Calculated properties

DFT (PBEsol) gives cubic Al3BSb4 (space group P-43m) an energy of mixing from BSb and AlSb in the F-43m structure of 111.3 meV/atom. SCAN predicts that AlBSb2 (space group P-4m2) (remark: doubtful: it includes the strain energy of another functional's geometry) has an energy of mixing from BSb and AlSb in the F-43m structure of 185.5 meV/atom.